DFT results

1. OH-terminated α-cristobalite SiO<sub>2</sub>(101) with 4.9 single Si-OH groups per nm², band of the bend of OH bonded to Si (mixed with the Si-O stretch of OH bonded to Si; the lower in wavenumber of 2 such; 3 modes per cell) at the reacting site before the step O-H* + Si(nPr)Cl3 → O-SiCl3* + C3H8, 1.6 nm² cell: PBEsol (remark: not checked against measurements) infrared intensity (per cell, field normal to the surface) 180 km/mol
2. diamond cubic silicon (Fd-3m), substitutional Te atom, net spin 1 μB at charge +1 and 0 μB at charge 0: HISS mass-weighted displacement ΔQ between the charge states (+1/0) 0.29 amu^½ Å, largest displacement of an atom between the charge states (+1/0) 0.02 Å
3. fourth transition state in the aqueous cleavage of the Si-N bond of Si(OH)3-NHCH3 (a cluster model of SiCN) by OH⁻, 3 further explicit waters, etchant at 1 mol/L, associative path; at this point: Si-N breaks: B3LYP-D4/C-PCM Si-N distance (bond to the leaving group) 2.735 Å, magnitude of the imaginary frequency 74 cm-1
4. β-silicon nitride, pair made of Al replacing Si and C replacing Si, charge 0, spin 1/2, about C1 symmetry, nucleus: Si with 4 N at 1.72 to 1.74 Å, 1.72 Å from the atom with the most spin, the higher in isotropic coupling's size of 2 such: r²SCAN on HSE06 geometries net spin on the atom (in its Voronoi cell) 0.004 electrons
5. reaction Ta(HN(CH3)2)(N(CH3)2)4N* → Ta(N(CH3)2)4N* + HN(CH3)2* on N-terminated ε-TaN(10-11): r²SCAN+rVV10//rev-vdW-DF2 (remark: the same calculation in rev-vdW-DF2 missed its lab check) activation barrier from the adsorbed reactant 0.15 eV
6. CH<sub>2</sub>CHCH_ads → CHCHCH_ads + H_ads on silicon-terminated TiSi<sub>2</sub>(111) with the C54 structure: harmonic transition-state theory on r²SCAN+rVV10//rev-vdW-DF2 (remark: the same calculation in rev-vdW-DF2 missed its lab check on barriers; the surface itself rearranges) log10 of the forward rate constant in s⁻¹ (200 °C) 5.4, log10 of the forward rate constant in s⁻¹ (300 °C) 6.8, log10 of the forward rate constant in s⁻¹ (400 °C) 7.7, log10 of the backward rate constant in s⁻¹ (300 °C, per site at unit coverages) 5.8
7. hydroxylated wurtzite ZnO(0001) (5.6 bridging OH nm⁻²) after Cl substitution of 5.5 OH nm⁻², removal of one surface atom as ZnCl2(g), 1.08 nm² cell: RPBE//r²SCAN+rVV10 (remark: not checked against measurements; an upper bound; the polar slab has an unscreened field) removal energy (at the easiest site found, with any ligands taken from the surface) 2.02 eV
8. Ge(111) surface with its remaining dangling bonds terminated by H, reaction Cl* + H* → HCl(g) (recombinative desorption) at two neighbouring top atoms (Ge-Cl and Ge-H), 1.25 nm² cell: HSE06-D3(BJ)//r²SCAN+rVV10 (remark: r2SCAN+rVV10 missed its lab check on barriers; no saddle was found) activation barrier 2.42 eV
9. tetragonal SnO<sub>2</sub> (P42/mnm) with 2.08% of the O atoms replaced by Se (1.1×10²¹ cm⁻³), periodic array of neutral dopants, at the undoped r2SCAN lattice, site symmetry m, no spin-orbit coupling: TASK on r²SCAN geometries (remark: not checked against measurements; another form is close in energy, and other methods may prefer it) calculated mean energy of the lowest Se p level in the gap (above the valence band edge) 0.330 eV, calculated bottom of the lowest Se p level in the gap (above the valence band edge) 0.31 eV, calculated top of the lowest Se p level in the gap (above the valence band edge) 0.37 eV, filling of the lowest Se p level in the gap 100 %, share on Se of the lowest Se p level in the gap 26 %
10. tetragonal (P42/nmc) HfO<sub>2</sub> co-doped with Al on 12.5% and Ti on 6.25% of the cation sites, with compensating vacancies on 3.12% of the O sites, stress-free, one quasi-random Hf26Al4Ti2O62 cell: r²SCAN+rVV10 (remark: this method missed its lab check; the polar phase is strongly distorted; the tetragonal cell is distorted, and is tetragonal only on average) energy relative to the polar Pca21 phase -46.0 meV per formula unit
11. surface-hydroxylated m-HfO<sub>2</sub>(-111) (2.3 OH_t and 2.3 OH_br per nm²), O atom (in C8H13HfO; bonded to C and Hf, and to Hf of the surface) of the adsorbed product of the step O-H* + Hf(MeCp)2Me(OMe) → O-Hf(MeCp)Me(OMe)* + MeCpH, coverage 0.76 per nm²: HSE06 ΔSCF on r²SCAN+rVV10 geometries (remark: its lab check passed, but had no case like this; the product may have lower forms) core-level O 1s binding energy (from the vacuum level of the adsorbate-free surface, calibrated to one measured line) 536.94 eV, core-level O 1s binding-energy shift (relative to the substrate's own line) 1.74 eV
12. isolated As⁰–Rh⁰ atom pair, lowest electronic state found, classical scattering by the repulsive part of the potential, by centre-of-mass energy: scalar-relativistic PBE0 (remark: not checked against measurements) momentum-transfer cross section (at 100 eV) 4.37 Å², momentum-transfer cross section (at 300 eV) 2.85 Å², momentum-transfer cross section (at 1000 eV) 1.55 Å², momentum-transfer cross section (at 3000 eV) 0.823 Å²